β-titanium | PBE | D(E) averaged from about 0.2 eV below to about 0.2 eV above E_F: 2.322 states/eV per atom | Fermi velocity averaged over the Fermi surface: 2.957 10⁵ m/s
WReO6 [P4/mmm] | MACE-MPA-0 (machine-learned potential) | lowest q = 0 optical phonon frequency ν_opt (minus sign if imaginary): -42.36 1/cm
PbMg3S2Se2 [Cmm2], in the CdMg3S2Se2 lattice | PBEsol | average nearest-neighbour interatomic distance: 2.471 angstrom | mean distance between the lead site and the 4 closest atoms: 2.773 angstrom
TiO2 [P3121], +1% uniaxial strain along [0001] | GFN1-xTB (tight binding) | calculated band-gap energy: 3.12 eV; vs expt.: unstrained TiO2 (phase not stated): band gap 3.2 eV
BiTe [R-3m] | LDA | D(E) averaged from about 0.2 eV below to about 0.2 eV above E_F: 0.636 states/eV per atom
Li3Co2ZnO6 [C2/m] | PBEsol | calculated band-gap energy: 0.00 eV
SnGeSi4 [Cm], +1.6% uniaxial strain along [100] | PBEsol | volume per atom: 24.6 Å^3/atom
Zn4S3Se [P3m1], +1% biaxial strain in the (0001) plane | Stillinger-Weber (force field) | volume per atom: 20.8 Å^3/atom
ZrTa3Si2 [Pmc21] | PBEsol | enthalpy of formation: -0.64 eV atom⁻¹
NaGaSeTe [R3m] | PBE+D3(BJ) | volume per atom: 27.2 Å^3/atom
ordered GaSe0.125S0.875 [P3m1] | RPBE+D3 | harmonic mean of the directional hole effective masses: 0.415 m_0
Sc2GaN3 [P-3m1], -1.6% axial strain in the [11-20] direction | PBEsol (remark: without LO-TO splitting) | maximum zone-center phonon frequency (no LO-TO splitting): 656 1/cm
Ti3SnS8, ultrathin sheet | HSEsol | ionisation energy: 6.53 eV
V6Fe16Si7 [Fm-3m] | PBE | enthalpy of formation: -0.31 eV atom⁻¹
Hf2SnSiO8 [I-4m2], biaxial ε_∥ = +2%, (001) plane | LDA | elastic strain energy: 10.17 meV atom⁻¹ | average in-plane stress (tensile positive): 7.097 GPa
Ag2In2SbF [P4mm], at 10 GPa | LDA | volume per atom: 18.1 Å^3/atom
Mn3AuZn4 [Cmmm] | PBEsol | density: 9.603 g/cc | average nearest-neighbour interatomic distance: 2.610 angstrom | lattice parameter a: 7.290 angstrom | lattice parameter b: 7.800 angstrom | cell length c: 3.791 angstrom | mean distance between the gold site and the 12 closest atoms: 2.699 angstrom
ZnSiO3 (zinc metasilicate) [Imm2], relaxed from the Imm2 structure | r2SCAN | low-frequency dielectric constant: 12.3
GeGa4Te7 [P-3m1] | SCAN (remark: doubtful: it includes the strain energy of another functional's geometry) | enthalpy of formation: -0.13 eV atom⁻¹
ScBN2 [P3m1] | PET-OMat-S (machine-learned potential) (remark: without LO-TO splitting) | maximum zone-center phonon frequency (no LO-TO splitting): 1066 1/cm
Sc3YAl2N6 [Cm] | MACE-MPA-0 (machine-learned potential) | volume per atom: 13.4 Å^3/atom
NaLaNi4Si2 [P-6m2] | PET-OMat-S (machine-learned potential) | lowest q = 0 optical phonon frequency ν_opt (minus sign if imaginary): 47.84 1/cm
CsKGe2Br6 [Pm] | rev-vdW-DF2 (remark: doubtful) | harmonic mean of the directional hole effective masses: 2.594 m_0
ordered Ta0.5Nb0.5P [P-3m1] | PW91 | D(E) averaged from about 0.2 eV below to about 0.2 eV above E_F: 0.509 states/eV per atom